Computed values

low-density amorphous InGaZnO<sub>4</sub> (5.24 g/cm³), O atom (bonded to 1 Ga and 2 Zn; to 1 Ga and 3 Zn without the defect; 3.20 Å from the defect) at an O vacancy (charge +2; the missing O was bonded to 2 Ga and 1 Zn; nearest metals Ga at 2.2 Å, Zn at 2.3 Å, Ga at 2.6 Å, Zn at 3.0 Å and Ga at 3.3 Å) | DFT-r2SCAN (remark: not checked against measurements; a learned potential made the glass; the structure isn't a minimum in HSE06; includes a lasting rearrangement of the glass; without the cell's charged background, about 0.2 eV higher per unit of positive charge; with the core hole its sign may differ) | initial-state oxygen 1s core-electron binding energy minus its mean value in the film without defects: -0.50 eV | defect-induced initial-state shift in the O 1s binding energy of the same atom: -0.84 eV
amorphous In-Ga-Zn oxide (In:Ga:Zn = 2:2:1), O atom (bonded to 2 In and 1 Ga; 1.67 Å from the defect) at interstitial H (charge -1; as a hydroxyl; nearest metals Ga at 2.3 Å, In at 2.6 Å, In at 2.7 Å, Ga at 2.7 Å and In at 2.9 Å) | DFT-r2SCAN (remark: not checked against measurements; a learned potential made the glass; the structure isn't a minimum in HSE06; metals trap two of the electrons, and in HSE06 such forms are almost never as stable as charge +1; without the cell's charged background, about 0.2 eV higher per unit of positive charge; with the core hole its sign may differ) | initial-state oxygen 1s core-electron binding energy minus its mean value in the film without defects: 0.13 eV | defect-induced initial-state shift in the O 1s binding energy of the same atom: 0.20 eV
amorphous Ga-Zn oxide (Ga:Zn = 5:1), O atom (bonded to 2 Ga and 1 Zn; 3.67 Å from the defect) at an O vacancy (charge 0; the missing O was bonded to 3 Ga; nearest metals Ga at 1.5 Å, Ga at 1.6 Å, Ga at 2.2 Å, Ga at 3.4 Å and Ga at 3.7 Å) | DFT-r2SCAN (remark: not checked against measurements; a learned potential made the glass; with the core hole its sign may differ) | initial-state oxygen 1s core-electron binding energy minus its mean value in the film without defects: 0.39 eV | defect-induced initial-state shift in the O 1s binding energy of the same atom: 0.22 eV
amorphous In-Ga mixed oxide with a molar In-to-Ga ratio of 1:1, O atom (bonded to 3 Ga; 2.65 Å from the defect) at an O vacancy holding one H (charge +1; as H on metal; the missing O was bonded to 2 In and 2 Ga; nearest metals In at 2.2 Å, Ga at 2.4 Å, Ga at 2.4 Å, In at 2.8 Å and Ga at 3.4 Å) | DFT-r2SCAN (remark: not checked against measurements; a learned potential made the glass; without the cell's charged background, about 0.2 eV higher per unit of positive charge; with the core hole its sign may differ) | initial-state oxygen 1s core-electron binding energy minus its mean value in the film without defects: 0.10 eV | defect-induced initial-state shift in the O 1s binding energy of the same atom: -0.26 eV
amorphous Ga-Zn mixed oxide with a molar Ga-to-Zn ratio of 2:1, O atom (bonded to 2 Ga and 1 Zn; 3.71 Å from the defect) at interstitial H (charge -1; as a hydroxyl; nearest metals Ga at 2.4 Å, Ga at 2.4 Å, Ga at 2.5 Å, Ga at 2.5 Å and Ga at 2.6 Å) | DFT-r2SCAN (remark: not checked against measurements; a learned potential made the glass; metals trap two of the electrons, and in HSE06 such forms are almost never as stable as charge +1; without the cell's charged background, about 0.2 eV higher per unit of positive charge; with the core hole its sign may differ) | initial-state oxygen 1s core-electron binding energy minus its mean value in the film without defects: 0.22 eV | defect-induced initial-state shift in the O 1s binding energy of the same atom: -0.03 eV
amorphous In-Zn mixed oxide with a molar In-to-Zn ratio of 1:5, O atom (bonded to 1 In and 3 Zn; 3.65 Å from the defect) at interstitial H (charge -1; as a hydroxyl; nearest metals In at 2.3 Å, Zn at 2.4 Å, Zn at 2.5 Å, Zn at 2.5 Å and Zn at 2.6 Å) | DFT-r2SCAN (remark: not checked against measurements; a learned potential made the glass; metals trap two of the electrons, and in HSE06 such forms are almost never as stable as charge +1; without the cell's charged background, about 0.2 eV higher per unit of positive charge; with the core hole its sign may differ) | initial-state oxygen 1s core-electron binding energy minus its mean value in the film without defects: -0.11 eV | defect-induced initial-state shift in the O 1s binding energy of the same atom: -0.12 eV
amorphous 1:3:2 indium-gallium-zinc oxide, O atom (bonded to 3 Ga; 2.51 Å from the defect) at an O vacancy holding two H (charge 0; as two H on metals; the missing O was bonded to 2 Ga and 1 Zn; nearest metals Ga at 1.7 Å, Zn at 2.0 Å, Ga at 2.0 Å, Ga at 3.1 Å and In at 3.4 Å) | DFT-r2SCAN (remark: not checked against measurements; a learned potential made the glass; with the core hole its sign may differ) | initial-state oxygen 1s core-electron binding energy minus its mean value in the film without defects: 0.15 eV | defect-induced initial-state shift in the O 1s binding energy of the same atom: 0.16 eV
amorphous In-Ga mixed oxide with a molar In-to-Ga ratio of 1:5, O atom (bonded to 1 In and 2 Ga; 3.09 Å from the defect) at an O vacancy holding one H (charge +1; as H on metal; the missing O was bonded to 3 Ga; nearest metals Ga at 2.0 Å, Ga at 2.2 Å, Ga at 2.7 Å, Ga at 3.0 Å and Ga at 3.3 Å) | DFT-r2SCAN (remark: not checked against measurements; a learned potential made the glass; includes a lasting rearrangement of the glass; without the cell's charged background, about 0.2 eV higher per unit of positive charge; with the core hole its sign may differ) | initial-state oxygen 1s core-electron binding energy minus its mean value in the film without defects: -0.20 eV | defect-induced initial-state shift in the O 1s binding energy of the same atom: 0.05 eV
amorphous 2:1:1 indium-gallium-zinc oxide, O atom (bonded to 1 In, 1 Ga and 1 Zn; 3.97 Å from the defect) at an O vacancy holding one H (charge +1; as H on metal; the missing O was bonded to 1 Ga and 2 Zn; nearest metals Ga at 1.9 Å, Zn at 2.0 Å, Zn at 2.8 Å, Zn at 3.0 Å and Zn at 3.3 Å) | DFT-r2SCAN (remark: not checked against measurements; a learned potential made the glass; without the cell's charged background, about 0.2 eV higher per unit of positive charge; with the core hole its sign may differ) | initial-state oxygen 1s core-electron binding energy minus its mean value in the film without defects: -0.39 eV | defect-induced initial-state shift in the O 1s binding energy of the same atom: -0.27 eV
amorphous 3:1:2 indium-gallium-zinc oxide, O atom (bonded to 1 In, 1 Ga and 1 Zn; 2.84 Å from the defect) at an O vacancy (charge +2; the missing O was bonded to 1 In and 3 Zn; nearest metals Zn at 2.2 Å, In at 2.3 Å, Zn at 2.5 Å, Zn at 2.5 Å and Zn at 3.4 Å) | DFT-r2SCAN (remark: not checked against measurements; a learned potential made the glass; without the cell's charged background, about 0.2 eV higher per unit of positive charge; with the core hole its sign may differ) | initial-state oxygen 1s core-electron binding energy minus its mean value in the film without defects: 0.45 eV | defect-induced initial-state shift in the O 1s binding energy of the same atom: 0.52 eV
amorphous Ga-Zn oxide (Ga:Zn = 1:5), O atom (bonded to 4 Zn; 3.26 Å from the defect) at interstitial H (charge -1; as a hydroxyl; nearest metals Zn at 2.4 Å, Zn at 2.4 Å, Zn at 2.6 Å, Zn at 2.6 Å and Zn at 3.3 Å) | DFT-r2SCAN (remark: not checked against measurements; a learned potential made the glass; it may ionize in a larger cell; metals trap two of the electrons, and in HSE06 such forms are almost never as stable as charge +1; includes a lasting rearrangement of the glass; without the cell's charged background, about 0.2 eV higher per unit of positive charge; with the core hole its sign may differ) | initial-state oxygen 1s core-electron binding energy minus its mean value in the film without defects: 0.34 eV | defect-induced initial-state shift in the O 1s binding energy of the same atom: -0.06 eV
amorphous 2:1:3 indium-gallium-zinc oxide, O atom (bonded to 2 In and 1 Zn; 3.55 Å from the defect) at an O vacancy holding two H (charge 0; as two H on metals; the missing O was bonded to 1 In, 1 Ga and 2 Zn; nearest metals Ga at 1.9 Å, Zn at 2.1 Å, Zn at 2.1 Å, In at 2.4 Å and Zn at 3.3 Å) | DFT-r2SCAN (remark: not checked against measurements; a learned potential made the glass; with the core hole its sign may differ) | initial-state oxygen 1s core-electron binding energy minus its mean value in the film without defects: -0.68 eV | defect-induced initial-state shift in the O 1s binding energy of the same atom: -0.13 eV
amorphous 4:1:1 indium-gallium-zinc oxide, O atom (bonded to 2 In and 1 Ga; 3.63 Å from the defect) at interstitial H (charge -1; as a hydroxyl; nearest metals In at 2.4 Å, In at 2.5 Å, In at 2.8 Å, In at 2.9 Å and In at 2.9 Å) | DFT-r2SCAN (remark: not checked against measurements; a learned potential made the glass; it may ionize in a larger cell; metals trap two of the electrons, and in HSE06 such forms are almost never as stable as charge +1; includes a lasting rearrangement of the glass; without the cell's charged background, about 0.2 eV higher per unit of positive charge; with the core hole its sign may differ) | initial-state oxygen 1s core-electron binding energy minus its mean value in the film without defects: 0.15 eV | defect-induced initial-state shift in the O 1s binding energy of the same atom: -0.11 eV
amorphous 1:1:2 indium-gallium-zinc oxide, O atom (bonded to 2 In and 2 Zn; 3.76 Å from the defect) at an O vacancy holding two H (charge +2; as one H on metal and a hydroxyl; the missing O was bonded to 1 In, 1 Ga and 2 Zn; nearest metals In at 2.0 Å, Zn at 2.2 Å, Zn at 2.4 Å, Ga at 2.6 Å and Zn at 3.5 Å) | DFT-r2SCAN (remark: not checked against measurements; a learned potential made the glass; includes a lasting rearrangement of the glass; without the cell's charged background, about 0.2 eV higher per unit of positive charge; with the core hole its sign may differ) | initial-state oxygen 1s core-electron binding energy minus its mean value in the film without defects: -0.16 eV | defect-induced initial-state shift in the O 1s binding energy of the same atom: -0.07 eV
amorphous In-Ga mixed oxide with a molar In-to-Ga ratio of 2:1, O atom (bonded to 2 In and 2 Ga; 2.58 Å from the defect) at an O vacancy holding two H (charge +2; as one H on metal and a hydroxyl; the missing O was bonded to 3 In and 1 Ga; nearest metals In at 2.1 Å, Ga at 2.1 Å, In at 2.4 Å, In at 2.6 Å and In at 3.3 Å) | DFT-r2SCAN (remark: not checked against measurements; a learned potential made the glass; without the cell's charged background, about 0.2 eV higher per unit of positive charge; with the core hole its sign may differ) | initial-state oxygen 1s core-electron binding energy minus its mean value in the film without defects: 0.56 eV | defect-induced initial-state shift in the O 1s binding energy of the same atom: 0.49 eV
In<sub>2</sub>O<sub>3</sub> in the amorphous phase, O atom (bonded to 4 In; 2.76 Å from the defect) at an O vacancy (charge 0; the missing O was bonded to 4 In; nearest metals In at 1.6 Å, In at 1.8 Å, In at 2.4 Å, In at 2.5 Å and In at 3.7 Å) | DFT-r2SCAN (remark: not checked against measurements; a learned potential made the glass; with the core hole its sign may differ) | initial-state oxygen 1s core-electron binding energy minus its mean value in the film without defects: 0.10 eV | defect-induced initial-state shift in the O 1s binding energy of the same atom: -0.12 eV
amorphous In-Ga-Zn oxide (In:Ga:Zn = 1:2:1), O atom (bonded to 3 Ga; 3.93 Å from the defect) at interstitial H (charge +1; as a hydroxyl; nearest metals In at 2.5 Å, Ga at 2.5 Å, In at 2.6 Å, Ga at 3.0 Å and Ga at 3.0 Å) | DFT-r2SCAN (remark: not checked against measurements; a learned potential made the glass; includes a lasting rearrangement of the glass; without the cell's charged background, about 0.2 eV higher per unit of positive charge; with the core hole its sign may differ) | initial-state oxygen 1s core-electron binding energy minus its mean value in the film without defects: 0.54 eV | defect-induced initial-state shift in the O 1s binding energy of the same atom: 0.06 eV
amorphous In-Ga-Zn oxide (In:Ga:Zn = 4:2:3), O atom (bonded to 2 Ga and 1 Zn; to 1 In, 1 Ga and 1 Zn without the defect; 3.33 Å from the defect) at an O vacancy (charge +2; the missing O was bonded to 2 In, 1 Ga and 1 Zn; nearest metals Zn at 1.8 Å, Ga at 2.5 Å, In at 2.6 Å, In at 2.7 Å and Zn at 3.5 Å) | DFT-r2SCAN (remark: not checked against measurements; a learned potential made the glass; the structure isn't a minimum in HSE06; without the cell's charged background, about 0.2 eV higher per unit of positive charge; with the core hole its sign may differ) | initial-state oxygen 1s core-electron binding energy minus its mean value in the film without defects: -0.26 eV | defect-induced initial-state shift in the O 1s binding energy of the same atom: 0.02 eV
amorphous In-Ga mixed oxide with a molar In-to-Ga ratio of 3:1, O atom (neighbours In at 2.12 Å (which has 5 O), In at 2.14 Å (5 O), In at 2.16 Å (6 O), In at 2.34 Å (7 O)), defect-free, melt-quenched sample 1 | DFT-r2SCAN (remark: not checked against measurements; a learned potential made the glass) | initial-state oxygen 1s core-electron binding energy minus its mean value in the film without defects: -0.09 eV
amorphous In-Ga-Zn oxide (In:Ga:Zn = 5:1:3), O atom (bonded to 2 In and 1 Ga; 2.43 Å from the defect) at an O vacancy holding two H (charge 0; as two H on metals; the missing O was bonded to 3 In and 1 Ga; nearest metals Ga at 1.9 Å, In at 2.3 Å, In at 2.3 Å, In at 2.4 Å and In at 3.5 Å) | DFT-r2SCAN (remark: not checked against measurements; a learned potential made the glass; with the core hole its sign may differ) | initial-state oxygen 1s core-electron binding energy minus its mean value in the film without defects: -0.33 eV | defect-induced initial-state shift in the O 1s binding energy of the same atom: -0.28 eV
amorphous In-Zn oxide (In:Zn = 1:3), O atom (bonded to 2 In and 1 Zn; 3.27 Å from the defect) at interstitial H (charge -1; as a hydroxyl; nearest metals Zn at 2.2 Å, In at 2.4 Å, Zn at 2.5 Å, In at 2.6 Å and Zn at 2.6 Å) | DFT-r2SCAN (remark: not checked against measurements; a learned potential made the glass; it may ionize in a larger cell; metals trap two of the electrons, and in HSE06 such forms are almost never as stable as charge +1; includes a lasting rearrangement of the glass; without the cell's charged background, about 0.2 eV higher per unit of positive charge; with the core hole its sign may differ) | initial-state oxygen 1s core-electron binding energy minus its mean value in the film without defects: -0.54 eV | defect-induced initial-state shift in the O 1s binding energy of the same atom: 0.20 eV